Crystal & System & Method & Remark & Energy relative to AbA BaB stacking [meV per unit cell] & Interlayer spacing between the facing atomic planes [Å] \\
\hline
AbA CbC configuration of the heterobilayer formed by H-WSTe (bottom-up atomic sequence S/W/Te) over MoSe2 & stacking sequence read from the bottom up, capital letters denote anions, lattice-matched by strain & optB86b-vdW & not checked against measurements; sensitive to the choice of valence shells & 10.22 & 3.107 \\